Simulation summary

formula & symmetry & functional & result \\
\hline
C$_8$H$_{12}$CdN$_6$O$_4$S$_2$ & P2$_1$/c, no. 14 & r²SCAN+rVV10 & K/μ 2.68; longitudinal speed of sound 4.30 km s⁻¹; sound velocity v$_T$ (shear mode) 2.15 km s⁻¹; average acoustic velocity 2.41 km s⁻¹; θ$_{Debye}$ 317 K; minimum lattice thermal conductivity κ$_{min}$ 0.94 W/m-K \\
Ag3MnCr8S16 & R3m & r2SCAN & Ag 4d partial density of states at the Fermi level per eV per Ag atom 0.26; Mn 3d partial density of states at the Fermi level per eV per Mn atom 0.23; Cr 3d partial density of states at the Fermi level per eV per Cr atom 0.30; S 3p partial density of states at the Fermi level per eV per S atom 0.36 \\
Pt$_3$Ag & Cmmm, no. 65 & r2SCAN & Pt 5d partial density of states at the Fermi level per eV per Pt atom 0.96; Ag 4d partial density of states at the Fermi level per eV per Ag atom 0.068 \\
Ti6FeCo & I4/mmm & r2SCAN & ΔH$_f$ -0.11 eV/atom \\
Ba$_2$In$_2$Sn$_5$ & P4/mmm, no. 123 & r2SCAN & R(450 nm) 64 %; R(550 nm) 66 %; R(633 nm) 72 %; R(650 nm) 73 % \\
Ti2NbV & F-43m & r2SCAN & ΔH$_f$ 0.00 eV/atom \\
Y$_2$Pt$_3$GaSi$_4$ & P$\bar{4}$m2, no. 115 & r2SCAN & mean ε2 over 800–2500 nm (interband only, no Drude term) 24 \\
ScTaRuRh & F$\bar{4}$3m, no. 216 & r2SCAN & unscreened intraband plasma energy 4.49 eV; energy of the lowest-lying plasmon 13.53 eV; solar absorptance at zero transmittance 44 %; fraction of daylight transmitted by a 10-nm-thick film 30 %; mean ε2 over 800–2500 nm (interband only, no Drude term) 32 \\
C21H13CdNO4 & P-1, no. 2 & HSE06 & calculated minimum direct band gap 3.59 eV; calculated band gap with SOC 3.54 eV \\
VGaAl$_2$ & I4/mmm, no. 139 & r2SCAN & elastic tensor component C$_{11}$ 248 GPa; elastic tensor component C$_{12}$ 109 GPa; elastic tensor component C$_{13}$ 48.1 GPa; elastic tensor component C$_{33}$ 285 GPa; elastic tensor component C$_{44}$ 103 GPa; elastic tensor component C$_{66}$ 149 GPa \\
TiTaInC & P-3m1 & r2SCAN & real part of the dielectric function at 633 nm 4.3; imaginary permittivity ε″ at 633 nm 18 \\
MgZn$_2$WN$_4$ & I$\bar{4}$2m, no. 121 & r²SCAN + SOC & spin-orbit-induced spin splitting in the valence band 0.00 meV; conduction-electron spin splitting 0.00 meV \\
Tl$_3$NpTi$_2$Te$_6$ & C2/m, no. 12 & r²SCAN+rVV10 & mean Bader effective charge Q$_B$ of Tl 0.48 e; mean Bader effective charge Q$_B$ of Np 1.61 e; mean Bader effective charge Q$_B$ of Ti 1.45 e; mean Bader effective charge Q$_B$ of Te -0.99 e \\
Ca$_4$MgCu & F$\bar{4}$3m, no. 216 & r2SCAN & volume 32.2 Å³ per atom \\
La$_3$MgN & Pm$\bar{3}$m, no. 221 & r²SCAN+rVV10 & R(450 nm) 55 %; R(550 nm) 56 %; R(633 nm) 59 %; R(650 nm) 59 % \\
SrMn(SeO$_4$)$_2$ & R$\bar{3}$, no. 148 & HSE06 & largest sphere-integrated Mn moment magnitude 4.31 μB \\